Computed values

Hg1 Mg3 Se4 in Pmn21, (010) facet, MgHgSe2 termination above Mg2Se2 | r2SCAN+rVV10 | perpendicular relaxation of the outermost selenium atoms away from the slab's central plane 0.20 Å | perpendicular relaxation of the outermost magnesium atoms away from the slab's central plane -0.55 Å | perpendicular relaxation of the outermost mercury atoms away from the slab's central plane -0.63 Å
Bi1 Mg2 O6 V1 in Cmcm, (110) facet, MgO termination above 2 O | DFT-r2SCAN | perpendicular relaxation of the outermost magnesium atoms away from the slab's central plane -0.21 Å | perpendicular relaxation of the outermost oxygen atoms away from the slab's central plane 0.05 Å
SrB2O4 in Pbcn, (010) surface, ending in 2 O over 2 B | DFT-r2SCAN | perpendicular relaxation of the outermost oxygen atoms away from the slab's central plane -0.08 Å
Ge1 Rh1 Ta1 in Pnma, (001) facet, Rh termination above Ge | DFT-r2SCAN | perpendicular relaxation of the outermost rhodium atoms away from the slab's central plane -0.18 Å
B2 Ba1 O6 Zr1 in R-3c, (10-14) facet, O termination above B, O, O and BaZr | DFT-r2SCAN | perpendicular relaxation of the outermost oxygen atoms away from the slab's central plane -1.90 Å
tetragonal Mg2CoH5, (101) facet, Mg2H3 termination above 2 H | DFT-r2SCAN | perpendicular relaxation of the outermost hydrogen atoms away from the slab's central plane 0.08 Å | perpendicular relaxation of the outermost magnesium atoms away from the slab's central plane -0.23 Å
Ba4 O10 Sn3 in Cmce, (100) facet, a half-occupied layer of O termination above 2 O and Ba4Sn3O4 | DFT-r2SCAN | perpendicular relaxation of the outermost oxygen atoms away from the slab's central plane -0.42 Å
pyrite-type SiAs2 in Pa-3, (100) surface, ending in As over Si | DFT-r2SCAN | perpendicular relaxation of the outermost arsenic atoms away from the slab's central plane 0.17 Å
Al2 N4 Sr3 in Pnna, (001) facet, 2 Sr termination above Sr | DFT-r2SCAN | perpendicular relaxation of the outermost strontium atoms away from the slab's central plane -0.07 Å
Cu2 Ge1 Mn1 S4 in Pmn21, (120) facet, CuS termination above MnS and S | DFT-r2SCAN | perpendicular relaxation of the outermost copper atoms away from the slab's central plane -0.55 Å | perpendicular relaxation of the outermost sulfur atoms away from the slab's central plane 0.00 Å
C1 Fe1 Mg1 Y2 in P4/mmm, (110) facet, a half-occupied layer of Y termination above MgFeC | DFT-r2SCAN | perpendicular relaxation of the outermost yttrium atoms away from the slab's central plane 0.03 Å
CaAuAs in P63/mmc, (10-11) surface, ending in half a plane of Ca over Au | DFT-r2SCAN | perpendicular relaxation of the outermost calcium atoms away from the slab's central plane -0.55 Å
Ag4 Ca3 In2 in C2/m, (20-1) facet, a half-occupied layer of Ca termination above In | DFT-r2SCAN | perpendicular relaxation of the outermost calcium atoms away from the slab's central plane -0.42 Å
CaGa2O4 in Pna21, (110) surface, ending in half a plane of O over 2 O and Ga | DFT-r2SCAN | perpendicular relaxation of the outermost oxygen atoms away from the slab's central plane -0.19 Å
N3 Zr4 in C2/m, (31-1) facet, N3 Zr4 termination above N3 Zr4 | DFT-r2SCAN | perpendicular relaxation of the outermost zirconium atoms away from the slab's central plane -0.08 Å | perpendicular relaxation of the outermost nitrogen atoms away from the slab's central plane 0.08 Å
Sc3Sb2Te in Immm, (001) surface, ending in half a plane of ScTe over Sb | r2SCAN+rVV10 | perpendicular relaxation of the outermost scandium atoms away from the slab's central plane -0.42 Å | perpendicular relaxation of the outermost tellurium atoms away from the slab's central plane 0.10 Å